## KCrF4 (P4/mbm)
r²SCAN+U results
density: 3.23 g/cm^3
E_hull (compound itself excluded from the hull): 19 meV per atom

## BOI (P63/m)
PBE results
atomic volume: 33 A^3/atom

## TiTlCl₃ (#2)
r²SCAN+U results
net magnetic moment μ: 0.0 μB/atom

## Pb₂C₂O₄Cl₂ (#12)
HSE06 results
formation energy per atom: -1.2 eV/atom